Calculated properties

## amorphous La-Hf-Sr-O (cation ratio La:Hf:Sr = 44:28:28)
r²SCAN+rVV10 results
remark: a learned potential made the glass
mean Born charge (Hf): 4.53 e
mean Born charge (La): 4.03 e
mean Born charge (O): -2.50 e
mean Born charge (Sr): 2.51 e

## amorphous Ge36Te39S25
r²SCAN+rVV10 results
remark: a learned potential made the glass
mean Born charge (Ge): 2.27 e
mean Born charge (S): -2.00 e
mean Born charge (Te): -0.84 e

## amorphous germanium-tellurium-selenium (20 at.% Ge, 32 at.% Te and 48 at.% Se)
r²SCAN+rVV10 results
remark: a learned potential made the glass
mean Born charge (Ge): 2.51 e
mean Born charge (Se): -1.25 e
mean Born charge (Te): 0.31 e

## amorphous Si-B-K-O (cation ratio Si:B:K = 50:25:25)
r²SCAN+rVV10 results
remark: a learned potential made the glass
mean Born charge (B): 2.08 e
mean Born charge (K): 1.17 e
mean Born charge (O): -1.57 e
mean Born charge (Si): 3.08 e

## amorphous Al63Zr37 oxide
r²SCAN+rVV10 results
remark: a learned potential made the glass
mean Born charge (Al): 2.91 e
mean Born charge (O): -2.15 e
mean Born charge (Zr): 4.79 e

## amorphous Al25Lu14.7Si4.9O27.7N27.7
r²SCAN+rVV10 results
remark: a learned potential made the glass
mean Born charge (Al): 2.64 e
mean Born charge (Lu): 3.50 e
mean Born charge (N): -2.53 e
mean Born charge (O): -2.22 e
mean Born charge (Si): 2.99 e

## amorphous germanium-sulfur (38 at.% Ge and 62 at.% S)
r²SCAN+rVV10 results
remark: a learned potential made the glass
mean Born charge (Ge): 2.42 e
mean Born charge (S): -1.48 e

## amorphous silicon-tellurium-sulfur (20 at.% Si, 27 at.% Te and 53 at.% S)
r²SCAN+rVV10 results
remark: a learned potential made the glass
mean Born charge (S): -1.25 e
mean Born charge (Si): 2.55 e
mean Born charge (Te): 0.57 e